With harmonic transition-state theory on r2SCAN+rVV10//rev-vdW-DF2, we obtain for CH3CH* dissociation into CH3* and CH* on Ru(10-15) (remark: the same calculation in rev-vdW-DF2 missed its lab check on barriers) a log10 of the forward rate constant in s⁻¹ at 200 °C of 3.6, a log10 of the forward rate constant in s⁻¹ at 300 °C of 5.2, a log10 of the forward rate constant in s⁻¹ at 400 °C of 6.4 and a base-10 logarithm of the per-site reverse rate constant in s⁻¹ at 300 °C and unit coverages of -2.2.
Calculations on the reaction Rh(cod)(Cp)* → Rh(cyclo[CCHCHCHCH])(cod)* + H* on Rh(111) (cod: 1,5-cyclooctadiene) with harmonic transition-state theory on r2SCAN+rVV10//rev-vdW-DF2 (remark: the same calculation in rev-vdW-DF2 missed its lab check on barriers; the slab's lower magnetic state isn't used) yield a log10 of the forward rate constant in s⁻¹ at 200 °C of 8.5, a log10 of the forward rate constant in s⁻¹ at 300 °C of 9.3, a log10 of the forward rate constant in s⁻¹ at 400 °C of 9.8, a base-10 logarithm of the per-site reverse rate constant in s⁻¹ at 300 °C and unit coverages of -9.6 and a log10 of the reactive sticking probability at 300 °C of 0.0.